First-principles data

InGaZnO4 (amorphous, quench rate = 3 K/ps), In atom (bonded to 6 O at 2.09 to 2.52 Å), melt-quench model no. 4, without defects
functional: LAK on r2SCAN geometries
remark: such values missed their lab check, which had only other elements; a learned potential made the glass
QCC C_Q for In-115: -254 MHz

a-In–Ga–Zn–O with cation ratio In:Ga:Zn = 4:1:1, In atom (bonded to 5 O; to 6 O without the defect; 2.40 Å from the defect) at an O vacancy (charge 0; the missing O was bonded to 2 In and 2 Ga; nearest metals Ga at 1.5 Å, Ga at 1.7 Å, In at 2.3 Å, In at 2.4 Å and Ga at 3.4 Å)
functional: r2SCAN meta-GGA
remark: such values missed their lab check, which had only other elements; a learned potential made the glass; the structure isn't a minimum in HSE06
QCC C_Q for In-115: 254 MHz
electric field gradient asymmetry parameter: 0.68

amorphous InGaO_x (In/Ga = 3/1), In atom (bonded to 5 O; 3.42 Å from the defect) at an O vacancy (charge +2; the missing O was bonded to 3 In and 1 Ga; nearest metals Ga at 1.9 Å, In at 2.3 Å, In at 2.5 Å, In at 2.5 Å and In at 3.4 Å)
functional: HSE06 on r2SCAN geometries
remark: such values missed their lab check, which had only other elements; a learned potential made the glass; includes a lasting rearrangement of the glass
QCC C_Q for In-115: -202 MHz

a-In–Ga–Zn–O with cation ratio In:Ga:Zn = 1:2:1, In atom (bonded to 6 O at 2.10 to 2.29 Å), melt-quench model no. 3, without defects
functional: r2SCAN with semicore states
remark: such values missed their lab check, which had only other elements; a learned potential made the glass
QCC C_Q for In-115: 102 MHz

a-In–Ga–Zn–O with cation ratio In:Ga:Zn = 10:1:1, In atom (bonded to 5 O; to 6 O without the defect; 2.54 Å from the defect) at an O vacancy (charge +2; the missing O was bonded to 3 In; nearest metals In at 2.1 Å, In at 2.3 Å, In at 2.5 Å, In at 2.9 Å and In at 3.4 Å)
functional: r2SCAN meta-GGA
remark: such values missed their lab check, which had only other elements; a learned potential made the glass
QCC C_Q for In-115: 280 MHz
electric field gradient asymmetry parameter: 0.88

a-In2O3, In atom (bonded to 5 O at 2.06 to 2.22 Å) (the higher in coupling of 2 such), melt-quench model no. 3, without defects
functional: r2SCAN with semicore states
remark: such values missed their lab check, which had only other elements; a learned potential made the glass
QCC C_Q for In-115: 363 MHz

amorphous In-Ga-Zn oxide (In:Ga:Zn = 4:2:3), In atom (bonded to 5 O; 3.14 Å from the defect) at interstitial H (charge -1; as H on metal; nearest metals In at 1.7 Å, In at 2.4 Å, In at 3.1 Å, Zn at 3.3 Å and Zn at 3.6 Å)
functional: r2SCAN meta-GGA
remark: such values missed their lab check, which had only other elements; a learned potential made the glass; usually not the lowest form at this charge; the sign means little, as η is near 1
QCC C_Q for In-115: -316 MHz
electric field gradient asymmetry parameter: 0.98

a-In–Ga–Zn–O with cation ratio In:Ga:Zn = 5:1:3, In atom (bonded to 6 O; 2.72 Å from the defect) at interstitial H (charge -1; as H on metal; nearest metals In at 1.8 Å, Zn at 1.9 Å, In at 2.7 Å, Zn at 2.8 Å and Zn at 3.6 Å)
functional: r2SCAN meta-GGA
remark: such values missed their lab check, which had only other elements; a learned potential made the glass; usually not the lowest form at this charge
QCC C_Q for In-115: -192 MHz
electric field gradient asymmetry parameter: 0.22